Simulation summary

1. a-InGaO (In:Ga = 1:5), O atom (bonded to 3 Ga; 2.92 Å from the defect) at an O vacancy holding one H (charge +1; as H on metal; the missing O was bonded to 1 In and 2 Ga; nearest metals Ga at 1.6 Å, In at 2.3 Å, Ga at 2.7 Å, Ga at 2.9 Å and Ga at 3.2 Å): r²SCAN (remark: such values missed their lab check; a learned potential made the glass; includes a lasting rearrangement of the glass) quadrupole coupling C_Q of ¹⁷O 5.44 MHz, field-gradient asymmetry η 0.07
2. a-GaZnO (Ga:Zn = 1:2), O atom (bonded to 3 Ga; 2.83 Å from the defect) at an O vacancy with one H 4.0 Å away (charge -1; as H on metal; the missing O was bonded to 1 Ga and 2 Zn; the metals nearest to the vacant site are Zn at 1.4 Å, Zn at 1.7 Å, Ga at 2.1 Å, Ga at 3.1 Å and Zn at 3.2 Å): HSE06 on r2SCAN geometries (remark: such values missed their lab check; a learned potential made the glass; metals trap two of the electrons, and in HSE06 such forms are almost never as stable as charge +1) quadrupole coupling C_Q of ¹⁷O 5.87 MHz
3. a-InZnO (In:Zn = 1:2), O atom (neighbours Zn at 1.93 Å (which has 4 O), Zn at 2.02 Å (4 O), In at 2.18 Å (6 O), In at 2.29 Å (4 O); 3.2 Å from the defect) at an O vacancy holding one H (charge -1; as H on metal; the missing O was bonded to 2 In and 2 Zn; nearest metals Zn at 1.9 Å, In at 2.1 Å, In at 2.3 Å, Zn at 2.7 Å and Zn at 3.2 Å): HSE06 on r2SCAN geometries (remark: such values missed their lab check; a learned potential made the glass; it may ionize in a larger cell; metals trap two of the electrons, and in HSE06 such forms are almost never as stable as charge +1) quadrupole coupling C_Q of ¹⁷O 3.11 MHz, field-gradient asymmetry η 0.20
4. a-InGaO (In:Ga = 2:1), O atom (bonded to 2 In and 1 Ga; 3.80 Å from the defect) at an O vacancy holding one H (charge +1; as H on metal; the missing O was bonded to 2 In and 1 Ga; nearest metals Ga at 1.9 Å, In at 2.1 Å, In at 2.2 Å, In at 3.4 Å and In at 3.6 Å): LAK on r2SCAN geometries (remark: such values missed their lab check; a learned potential made the glass) quadrupole coupling C_Q of ¹⁷O 4.37 MHz
5. In-Ga-Zn oxide (amorphous, 4:1:1 metal atomic ratio), O atom (bonded to 2 In and 1 Ga; 3.57 Å from the defect) at an O vacancy (charge +2; the missing O was bonded to 2 In, 1 Ga and 1 Zn; nearest metals Zn at 2.2 Å, Ga at 2.3 Å, In at 2.5 Å, In at 2.5 Å and Ga at 3.2 Å): r²SCAN (remark: such values missed their lab check; a learned potential made the glass; includes a lasting rearrangement of the glass) quadrupole coupling C_Q of ¹⁷O 5.32 MHz, field-gradient asymmetry η 0.14
6. a-GaZnO (Ga:Zn = 2:1), O atom (bonded to 2 Ga and 2 Zn; 3.51 Å from the defect) at an O vacancy with one H 3.0 Å away (charge -1; as H on metal; the missing O was bonded to 2 Ga and 2 Zn; the metals nearest to the vacant site are Ga at 1.1 Å, Ga at 1.7 Å, Zn at 2.5 Å, Ga at 3.2 Å and Zn at 3.4 Å): LAK on r2SCAN geometries (remark: such values missed their lab check; a learned potential made the glass; metals trap two of the electrons; includes a lasting rearrangement of the glass; the sign means little, as η is near 1) quadrupole coupling C_Q of ¹⁷O -2.23 MHz
7. a-InGaZnO4 (cooling rate 270 K/ps), O atom (bonded to 1 In and 3 Zn; 3.70 Å from the defect) at an O vacancy with one H 4.0 Å away (charge -1; as H on metal; the missing O was bonded to 2 In and 1 Ga; the metals nearest to the vacant site are Zn at 1.7 Å, In at 2.0 Å, In at 2.5 Å, Zn at 3.0 Å and Ga at 3.5 Å): r²SCAN (remark: such values missed their lab check; a learned potential made the glass; it may ionize in a larger cell; metals trap two of the electrons, and in HSE06 such forms are almost never as stable as charge +1) quadrupole coupling C_Q of ¹⁷O 2.56 MHz, field-gradient asymmetry η 0.82
8. a-InZnO (In:Zn = 5:1), O atom (bonded to 4 In; 3.29 Å from the defect) at an O vacancy (charge +2; the missing O was bonded to 3 In and 1 Zn; nearest metals Zn at 1.3 Å, In at 2.3 Å, In at 2.4 Å, In at 2.9 Å and Zn at 3.2 Å): r²SCAN (remark: such values missed their lab check; a learned potential made the glass; includes a lasting rearrangement of the glass) quadrupole coupling C_Q of ¹⁷O -1.82 MHz, field-gradient asymmetry η 0.48
9. In-Ga-Zn oxide (amorphous, 5:1:6 metal atomic ratio), O atom (bonded to 3 In and 1 Zn at 2.00 to 2.38 Å), pristine, quenched model 5: r²SCAN (remark: such values missed their lab check; a learned potential made the glass) quadrupole coupling C_Q of ¹⁷O -2.32 MHz, field-gradient asymmetry η 0.64
10. In-Ga-Zn oxide (amorphous, 2:3:1 metal atomic ratio), O atom (bonded to 1 In and 2 Ga; 3.72 Å from the defect) at interstitial H (charge -1; as H on metal; nearest metals Ga at 1.5 Å, Ga at 2.5 Å, Ga at 2.7 Å, In at 2.9 Å and In at 3.2 Å): HSE06 on r2SCAN geometries (remark: such values missed their lab check; a learned potential made the glass; usually not the lowest form at this charge) quadrupole coupling C_Q of ¹⁷O 5.88 MHz
11. a-InZnO (In:Zn = 2:1), O atom (bonded to 3 In; 3.04 Å from the defect) at an O vacancy holding one H (charge -1; as H on metal; the missing O was bonded to 3 In and 1 Zn; nearest metals In at 1.8 Å, In at 2.3 Å, Zn at 2.7 Å, In at 3.7 Å and In at 3.8 Å): HSE06 on r2SCAN geometries (remark: such values missed their lab check; a learned potential made the glass; it may ionize in a larger cell; metals trap two of the electrons, and in HSE06 such forms are almost never as stable as charge +1) quadrupole coupling C_Q of ¹⁷O 4.63 MHz
12. amorphous In-Ga-Zn oxide (In:Ga:Zn = 2:2:1), O atom (bonded to 3 In and 1 Ga; 3.87 Å from the defect) at interstitial H (charge -1; as a hydroxyl; nearest metals In at 2.6 Å, Ga at 2.7 Å, In at 2.8 Å, Ga at 2.8 Å and In at 2.8 Å): HSE06 on r2SCAN geometries (remark: such values missed their lab check; a learned potential made the glass; metals trap two of the electrons, and in HSE06 such forms are almost never as stable as charge +1; includes a lasting rearrangement of the glass) quadrupole coupling C_Q of ¹⁷O 2.99 MHz
13. In-Ga-Zn oxide (amorphous, 1:3:6 metal atomic ratio), O atom (bonded to 1 In, 1 Ga and 1 Zn; 2.91 Å from the defect) at an O vacancy holding two H (charge +2; as one H on metal and a hydroxyl; the missing O was bonded to 2 Ga and 1 Zn; nearest metals Ga at 1.8 Å, Ga at 1.9 Å, Zn at 2.6 Å, Zn at 3.2 Å and Ga at 3.4 Å): LAK on r2SCAN geometries (remark: such values missed their lab check; a learned potential made the glass) quadrupole coupling C_Q of ¹⁷O 4.66 MHz
14. amorphous Ga2O3 (a-Ga2O3), O atom (bonded to 3 Ga; 2.66 Å from the defect) at interstitial H (charge -1; as a hydroxyl; nearest metals Ga at 2.3 Å, Ga at 2.5 Å, Ga at 2.7 Å, Ga at 2.8 Å and Ga at 3.0 Å): r²SCAN (remark: such values missed their lab check; a learned potential made the glass; metals trap two of the electrons; includes a lasting rearrangement of the glass) quadrupole coupling C_Q of ¹⁷O 5.52 MHz, field-gradient asymmetry η 0.41
15. a-InGaO (In:Ga = 1:1), O atom (bonded to 2 In and 1 Ga; 3.12 Å from the defect) at interstitial H (charge -1; as a hydroxyl; nearest metals Ga at 2.5 Å, In at 2.5 Å, In at 2.7 Å, In at 2.7 Å and In at 2.8 Å): HSE06 on r2SCAN geometries (remark: such values missed their lab check; a learned potential made the glass; it may ionize in a larger cell; metals trap two of the electrons, and in HSE06 such forms are almost never as stable as charge +1; includes a lasting rearrangement of the glass) quadrupole coupling C_Q of ¹⁷O 5.46 MHz
16. In-Ga-Zn oxide (amorphous, 1:3:2 metal atomic ratio), O atom (bonded to 2 Ga and 1 Zn; 2.73 Å from the defect) at interstitial H (charge +1; as a hydroxyl; nearest metals Zn at 2.5 Å, Zn at 2.5 Å, In at 2.6 Å, In at 2.7 Å and In at 2.8 Å): HSE06 on r2SCAN geometries (remark: such values missed their lab check; a learned potential made the glass) quadrupole coupling C_Q of ¹⁷O 5.56 MHz
17. In-Ga-Zn oxide (amorphous, 4:2:3 metal atomic ratio), O atom (bonded to 1 In and 2 Ga; 2.92 Å from the defect) at an O vacancy holding one H (charge -1; as H on metal; the missing O was bonded to 2 In and 2 Zn; nearest metals In at 1.7 Å, In at 2.1 Å, Zn at 2.3 Å, Zn at 2.3 Å and In at 3.2 Å): LAK on r2SCAN geometries (remark: such values missed their lab check; a learned potential made the glass; metals trap two of the electrons, and in HSE06 such forms are almost never as stable as charge +1) quadrupole coupling C_Q of ¹⁷O 5.12 MHz
18. In-Ga-Zn oxide (amorphous, 1:1:4 metal atomic ratio), O atom (bonded to 1 In, 1 Ga and 1 Zn at 1.80 to 2.09 Å), pristine, quenched model 5: r²SCAN (remark: such values missed their lab check; a learned potential made the glass) quadrupole coupling C_Q of ¹⁷O 3.50 MHz, field-gradient asymmetry η 0.85
19. a-GaZnO (Ga:Zn = 1:1), O atom (bonded to 2 Ga and 2 Zn; 2.67 Å from the defect) at interstitial H (charge -1; as H on metal; nearest metals Zn at 1.6 Å, Zn at 1.6 Å, Ga at 2.7 Å, Ga at 3.0 Å and Ga at 3.4 Å): HSE06 on r2SCAN geometries (remark: such values missed their lab check; a learned potential made the glass; usually not the lowest form at this charge; includes a lasting rearrangement of the glass) quadrupole coupling C_Q of ¹⁷O -2.65 MHz
20. amorphous In-Ga-Zn oxide (In:Ga:Zn = 1:4:1), O atom (bonded to 1 In and 3 Ga; to 1 In and 2 Ga without the defect; 2.41 Å from the defect) at interstitial H (charge -1; as H on metal; nearest metals Ga at 1.6 Å, Ga at 1.6 Å, Ga at 2.5 Å, Ga at 3.1 Å and Ga at 3.3 Å): HSE06 on r2SCAN geometries (remark: such values missed their lab check; a learned potential made the glass; usually not the lowest form at this charge; includes a lasting rearrangement of the glass) quadrupole coupling C_Q of ¹⁷O 3.19 MHz
21. amorphous In-Ga-Zn oxide (In:Ga:Zn = 10:1:1), O atom (bonded to 3 In; to 4 In without the defect; 3.47 Å from the defect) at an O vacancy holding two H (charge +2; as one H on metal and a hydroxyl; the missing O was bonded to 2 In and 1 Ga; nearest metals Ga at 1.8 Å, In at 2.0 Å, In at 2.3 Å, In at 3.2 Å and In at 3.5 Å): HSE06 on r2SCAN geometries (remark: such values missed their lab check; a learned potential made the glass) quadrupole coupling C_Q of ¹⁷O 2.53 MHz
22. In-Ga-Zn oxide (amorphous, 2:1:3 metal atomic ratio), O atom (bonded to 2 In, 1 Ga and 1 Zn; 2.45 Å from the defect) at an O vacancy holding one H (charge -1; as H on metal; the missing O was bonded to 2 In, 1 Ga and 1 Zn; nearest metals In at 1.8 Å, In at 2.2 Å, Ga at 2.4 Å, Zn at 2.8 Å and Zn at 3.4 Å): LAK on r2SCAN geometries (remark: such values missed their lab check; a learned potential made the glass; it may ionize in a larger cell; metals trap two of the electrons, and in HSE06 such forms are almost never as stable as charge +1; includes a lasting rearrangement of the glass; the sign means little, as η is near 1) quadrupole coupling C_Q of ¹⁷O -1.44 MHz
23. In-Ga-Zn oxide (amorphous, 2:1:1 metal atomic ratio), O atom (bonded to 1 In, 1 Ga and 2 Zn at 1.85 to 2.18 Å), pristine, quenched model 8: HSE06 on r2SCAN geometries (remark: such values missed their lab check; a learned potential made the glass; the sign means little, as η is near 1) quadrupole coupling C_Q of ¹⁷O 4.00 MHz
24. a-GaZnO (Ga:Zn = 5:1), O atom (bonded to 3 Ga at 1.88 to 1.90 Å), pristine, quenched model 8: r²SCAN (remark: such values missed their lab check; a learned potential made the glass) quadrupole coupling C_Q of ¹⁷O 6.64 MHz, field-gradient asymmetry η 0.18
25. amorphous In2O3 (a-In2O3), O atom (bonded to 3 In; 3.13 Å from the defect) at an O vacancy holding one H (charge -1; as H on metal; the missing O was bonded to 3 In; nearest metals In at 1.7 Å, In at 1.9 Å, In at 2.2 Å, In at 3.3 Å and In at 3.7 Å): r²SCAN (remark: such values missed their lab check; a learned potential made the glass; the structure isn't a minimum in HSE06; it may ionize in a larger cell; metals trap two of the electrons, and in HSE06 such forms are almost never as stable as charge +1) quadrupole coupling C_Q of ¹⁷O 4.85 MHz, field-gradient asymmetry η 0.33
26. amorphous In-Ga-Zn oxide (In:Ga:Zn = 5:1:3), O atom (bonded to 1 In, 1 Ga and 2 Zn; to 1 Ga and 2 Zn without the defect; 2.73 Å from the defect) at an O vacancy holding one H (charge +1; as H on metal; the missing O was bonded to 2 In and 2 Zn; nearest metals In at 1.9 Å, Zn at 2.0 Å, Zn at 2.4 Å, In at 2.6 Å and Ga at 3.5 Å): HSE06 on r2SCAN geometries (remark: such values missed their lab check; a learned potential made the glass) quadrupole coupling C_Q of ¹⁷O 2.56 MHz
27. In-Ga-Zn oxide (amorphous, 2:1:2 metal atomic ratio), O atom (bonded to 2 In, 1 Ga and 1 Zn; 3.61 Å from the defect) at interstitial H (charge -1; as a hydroxyl; nearest metals Zn at 2.3 Å, Zn at 2.4 Å, In at 2.4 Å, Zn at 2.5 Å and Ga at 3.3 Å): LAK on r2SCAN geometries (remark: such values missed their lab check; a learned potential made the glass; it may ionize in a larger cell; metals trap two of the electrons, and in HSE06 such forms are almost never as stable as charge +1) quadrupole coupling C_Q of ¹⁷O 3.20 MHz
28. In-Ga-Zn oxide (amorphous, 3:2:1 metal atomic ratio), O atom (bonded to 1 In and 2 Ga; 3.27 Å from the defect) at interstitial H (charge -1; as a hydroxyl; nearest metals Ga at 2.3 Å, Zn at 2.6 Å, In at 2.7 Å, Ga at 2.7 Å and Ga at 3.0 Å): HSE06 on r2SCAN geometries (remark: such values missed their lab check; a learned potential made the glass; it may ionize in a larger cell; metals trap two of the electrons, and in HSE06 such forms are almost never as stable as charge +1) quadrupole coupling C_Q of ¹⁷O 5.40 MHz
29. a-InZnO (In:Zn = 1:5), O atom (bonded to 4 Zn at 1.93 to 2.10 Å), pristine, quenched model 6: r²SCAN (remark: such values missed their lab check; a learned potential made the glass) quadrupole coupling C_Q of ¹⁷O -2.52 MHz, field-gradient asymmetry η 0.75
30. a-InZnO (In:Zn = 1:1), O atom (bonded to 4 In; to 3 In without the defect; 2.91 Å from the defect) at interstitial H (charge -1; as H on metal; nearest metals In at 1.8 Å, Zn at 2.6 Å, In at 3.1 Å, Zn at 3.1 Å and Zn at 3.1 Å): r²SCAN (remark: such values missed their lab check; a learned potential made the glass; usually not the lowest form at this charge) quadrupole coupling C_Q of ¹⁷O 3.06 MHz, field-gradient asymmetry η 0.79